Simulation summary

Calculations on Ba3AlP3 (Cmce) with r2SCAN+rVV10 yield a formation energy of -1.25 eV/atom.